Computed values

[HSE] Fe1 La2 Mg1 O6 in R3̄, neutral vacant O site, cell size N_atoms = 40: density of states within about 0.4 eV of the Fermi level = 0.001 states/eV per atom, net spin moment of the cell = 18 μB, largest spin moment on one atom = 4.126 μB
[WC] β-ditantalum nitride: density of states within about 0.4 eV of the Fermi level = 0.381 states/eV per atom
[HSE] Cu1 Pd12 Sn3 in P4/mmm, Ga-for-Sn substitution (site 1 of 2), sublattice concentration 1/6: density of states within about 0.4 eV of the Fermi level = 0.489 states/eV per atom
[r²SCAN] C4 Hf2 Ti1 W1 in R3m, P-for-C substitution (next to 3 Hf and 3 W), sublattice concentration 1/16: density of states within about 0.4 eV of the Fermi level = 0.177 states/eV per atom
[HSEsol] As1 C2 Ti3 in P6₃/mmc: density of states within about 0.4 eV of the Fermi level = 0.359 states/eV per atom
[GGA-PBEsol] HfTi7C2N2 in Pmm2: density of states within about 0.4 eV of the Fermi level = 0.582 states/eV per atom
[vdW-DF3-opt2] Ge1 Te2 Y3 in P3̄m1, neutral B interstitial, cell size N_atoms = 24: density of states within about 0.4 eV of the Fermi level = 0.378 states/eV per atom
[HSE] RuPtO4 in P21/c, neutral B interstitial, 24-atom cell: density of states within about 0.4 eV of the Fermi level = 0.170 states/eV per atom
[r²SCAN] Mn1 Ni2 Zn1 in P4/mmm, Ti-for-Mn substitution, sublattice concentration 1/8 (remark: doubtful: it relaxed to a cell whose proportions differ from the given one's by over 8%): density of states within about 0.4 eV of the Fermi level = 0.363 states/eV per atom, spin polarisation near the Fermi level = -6.02 %, net spin moment of the cell = 35.8 μB, largest spin moment on one atom = 3.836 μB
[HISS] Ba5Ag2Sn in Fmmm, neutral Sn vacancy, 32-atom cell: density of states within about 0.4 eV of the Fermi level = 0.758 states/eV per atom
[rVV10] Pt1 S2 Se2 Ta1 in P3m1, neutral vacant Ta site, cell size N_atoms = 24: density of states within about 0.4 eV of the Fermi level = 0.355 states/eV per atom
[GGA-PBEsol] Ge1 Pt9 Ti2 in P4/mmm, Au-for-Pt substitution (site 1 of 4), sublattice concentration 1/18: density of states within about 0.4 eV of the Fermi level = 0.611 states/eV per atom
[GGA-PBEsol] Co4 Ir1 Ti1 in F4̄3m: density of states within about 0.4 eV of the Fermi level = 1.254 states/eV per atom, spin polarisation near the Fermi level = -51.61 %, shear modulus (Hill average) = 106.2 GPa, Young's modulus (Hill average) = 278.3 GPa, elastic constant C11 = 373.9 GPa, elastic constant C12 = 180.1 GPa
[optB88-vdW] Fe2 Ga1 Ni1 in P4/mmm, Pt-for-Ni substitution, 25% Pt substitution: density of states within about 0.4 eV of the Fermi level = 0.740 states/eV per atom, spin polarisation near the Fermi level = -50.07 %, net spin moment of the cell = 19.78 μB, largest spin moment on one atom = 2.364 μB
[GGA-PBEsol] Fe4 Ni3 Pt1 in P4/mmm: density of states within about 0.4 eV of the Fermi level = 0.845 states/eV per atom, spin polarisation near the Fermi level = -24.22 %, largest spin moment on one atom = 2.687 μB
[DFT-LDA] B12 Ba1 Y1 in Fm3̄m, K-for-Ba substitution, sublattice concentration 1/4: density of states within about 0.4 eV of the Fermi level = 0.065 states/eV per atom
[GGA-PBEsol] Al6 Cu6 Ti1 in C2/m, Ge-for-Al substitution (site 2 of 3), sublattice concentration 1/12: density of states within about 0.4 eV of the Fermi level = 0.316 states/eV per atom
[GFN1-xTB (tight binding)] C2 Ge5 Si9 in Pmm2, As-for-Ge substitution (next to 1 C), sublattice concentration 1/20: density of states within about 0.4 eV of the Fermi level = 0.172 states/eV per atom
[r²SCAN] C5 Si2 Ti2 W1 in R3m, N-for-C substitution (site 3 of 5), sublattice concentration 1/20: density of states within about 0.4 eV of the Fermi level = 0.278 states/eV per atom
[r²SCAN+rVV10] Mo2 S5 Te3 Ti2 in P3m1, neutral vacant Te site (site 3 of 3), cell size N_atoms = 36: density of states within about 0.4 eV of the Fermi level = 0.520 states/eV per atom
[r²SCAN] infinite-layer CaCuO₂, Pt-for-Ca substitution, sublattice concentration 1/8: density of states within about 0.4 eV of the Fermi level = 0.276 states/eV per atom
[r²SCAN+D3(BJ)-ATM] Ag1 Au2 Pd9 in P4/mmm: density of states within about 0.4 eV of the Fermi level = 1.135 states/eV per atom
[HSE] Cu4 Mg1 Ni2 Sc5 in Cm: density of states within about 0.4 eV of the Fermi level = 0.527 states/eV per atom, energy of mixing from MgSc5Cu6 and MgSc5Ni6 in the Immm structure = 3.874 meV/atom
[DFT-LDA] Au2 Ca1 In1 in P6₃/mmc, Zn-for-In substitution, sublattice concentration 1/8: density of states within about 0.4 eV of the Fermi level = 0.398 states/eV per atom
[DFT-LDA] AgMnTiS4 in Imma, Cu substituting for Ag, 1 in 4: density of states within about 0.4 eV of the Fermi level = 0.558 states/eV per atom, net spin moment of the cell = 0.005 μB, largest spin moment on one atom = 2.716 μB
[GGA-PBEsol] LaYAuSi3 in Fmmm, Cd substituting for Au, 1 in 4: density of states within about 0.4 eV of the Fermi level = 0.350 states/eV per atom
[mBEEF] Ca6 Fe1 N5 in P6₃/mcm: density of states within about 0.4 eV of the Fermi level = 0.198 states/eV per atom, spin polarisation near the Fermi level = 99.71 %, largest spin moment on one atom = 2.408 μB
[r²SCAN-L] Ag4Al3 in R3m, neutral Ag interstitial, 28-atom cell (remark: doubtful): density of states within about 0.4 eV of the Fermi level = 0.253 states/eV per atom
[HSE] Y8Si5As in I-4, neutral Y vacancy (site 2 of 2), 28-atom cell: density of states within about 0.4 eV of the Fermi level = 0.264 states/eV per atom
[GGA-PBEsol] Ga1 Pu1 Rh1 in P31m, neutral Rh antisite on the Pu site, cell size N_atoms = 27 (remark: not the ground state): density of states within about 0.4 eV of the Fermi level = 1.902 states/eV per atom, spin polarisation near the Fermi level = 73.03 %, net spin moment of the cell = 39.66 μB, largest spin moment on one atom = 4.707 μB
[HSE] Y5Si3 in P63/mcm: density of states within about 0.4 eV of the Fermi level = 0.436 states/eV per atom
[r²SCAN] Co3 Ni4 in I4/mmm, Zn-for-Co substitution (next to 4 Co and 8 Ni), 6.67% Zn substitution: density of states within about 0.4 eV of the Fermi level = 0.945 states/eV per atom, spin polarisation near the Fermi level = -70.05 %, net spin moment of the cell = 39.8 μB, largest spin moment on one atom = 1.992 μB